SbH3F8 (space group P21) was studied in r²SCAN+rVV10, where its mean atomic volume equals 11.0 A^3/atom.
Within r²SCAN+rVV10, C18H26F12HgN2P2S2 (space group P-1) is found to have a mean atomic volume of 9.7 A^3/atom.
Within r²SCAN+rVV10, La7As5P (space group Cmcm) is found to have a mean atomic volume of 29.9 A^3/atom.
Li7OsO6 (space group P1) was studied in r2SCAN meta-GGA, where its mean atomic volume equals 8.8 A^3/atom.